Simulation summary

| Compound | Space group | System | Functional | Remark | Local spin population from Voronoi analysis [electrons] |
|---|---|---|---|---|---|
| HfO2 | Pca21 | Ta on Hf's site next to Zr on Hf's site, charge 0, spin 1/2, about C1 symmetry, nucleus: Hf with 7 O at 2.04 to 2.26 Å, 3.38 Å from the atom with the most spin | PBEsol on HSE06 geometries | the electron may be partly the host's own | 0.012 |